At the r2SCAN+rVV10 level, Co (0001) bonded to O-ended PdCoO<sub>2</sub> (0001) shows an interfacial cleavage energy of 3.34 J m⁻², a work of adhesion (capped at twice the metal surface energy) of 3.34 J m⁻², a wetting angle θ of 72 ° and a film–substrate separation of 1.83 Å.

At the r2SCAN+rVV10 level, Ir(001) on LaGaO3(010) (orthorhombic perovskite structure) shows a film–substrate separation of 1.96 Å.